Simulation summary

[r2SCAN] La2Pt4ZnSi3 (space group P-4m2): D(EF) = 0.49 per eV per atom
[r2SCAN] beryl (Be3Al2Si6O18): shear modulus = 79.0 GPa, Young's modulus E = 208 GPa, Poisson's ratio (μ) = 0.31, theoretical density = 2.63 g/cm³, bulk modulus B = 186 GPa, A^U = 0.12; vs lab value: shear modulus = 79.2 GPa (beryl, single crystal, 298 K), Poisson's ratio = 0.309 (beryl, single crystal, 298 K, sample of density 2.698 g/cm3, Hill average from single-crystal elastic constants, ultrasonic pulse), density = 2.71 g/cm³ (beryl, natural emerald), bulk modulus = 181 GPa (beryl, 298 K, adiabatic, isotropic average)
[r2SCAN] MgHf2Zr6 (space group P-6m2, #187): NN Zr–Zr separation = 2.96 angstrom, nearest-neighbour bond length d(Hf–Zr) = 3.08 angstrom, NN Mg–Mg separation = 3.21 angstrom
[r2SCAN] LaPtIn6 (space group P4/mmm): D(EF) = 0.29 per eV per atom